gas-phase dissociation SeMe(SH)⁻ → SeMe⁻ + SH | ωB97M-V//ωB97X-D3(BJ) (remark: not checked against measurements) | dissociation energy at 0 K: 1.34 eV
InGaZnO₄ in the amorphous phase, O atom (neighbours Ga at 1.91 Å (which has 5 O), Zn at 1.99 Å (4 O), In at 2.01 Å (5 O)), defect-free, quenched sample 2, 1 eV broadening, energy scale calibrated to ZnO's measured peak | r2SCAN with half a core hole (remark: not checked against measurements; a learned potential made the glass) | cross section at the 1st of 2 maxima in the O K-edge NEXAFS spectrum: 1.25 Mb | σ_abs at O K-edge peak 2 of 2: 0.54 Mb